r2SCAN+rVV10 predicts that HfO2:(Sr,Nb) in the polar Pca2₁ phase, on 3.12% and 6.25% of cation sites respectively (no applied stress, one quasirandom Hf29Nb2SrO64 supercell, single-domain homogeneous reversal, Pbcm-mediated, O crossing from one side of the cation planes to the other) (remark: this method missed its lab check; real films switch at far lower fields) has an intrinsic coercive field from the path's steepest slope (forward) of 17.6 MV/cm and an intrinsic coercive field from the path's steepest slope (backward) of 18.4 MV/cm.